| crystal | space group | method | result |
|---|---|---|---|
| ordered Ba2As0.5P0.5 | #123 | r2SCAN+rVV10 | magnetisation 0.002 T; spin polarisation at Fermi level -13 % |
| ZnMn3O10 | #1 | r2SCAN+U+rVV10 | magnetisation 0.53 T |
| CsCr4VSe8 | #2 | r²SCAN | magnetisation 0.52 T |
| Ag3MnBr2Cl6 | #2 | r2SCAN+U+rVV10 | magnetisation 0.15 T; spin polarisation at Fermi level 21 % |
| V4MnIr5 | P4/mmm | r²SCAN | magnetisation 0.25 T; spin polarisation at Fermi level 5 % |
| Tl3Y3USe8 | #166 | r2SCAN+rVV10 | magnetisation 0.051 T |
| MnRhSbO6 | #15 | r2SCAN+U | magnetisation 0.36 T; spin polarisation at Fermi level 100 % |
| Fe3Ga2 | #12 | r²SCAN | magnetisation 1.38 T; spin polarisation at Fermi level -45 % |
| PdPt2F9 | #5 | r²SCAN | magnetisation 0.071 T |
| PuNCl | #166 | r2SCAN+rVV10 | magnetisation 0.79 T |
| La7AgMn8O23 | #6 | r2SCAN+U | magnetisation 0.78 T; spin polarisation at Fermi level 100 % |
| Ra2PtAmO6 | #225 | r²SCAN | magnetisation 0.38 T |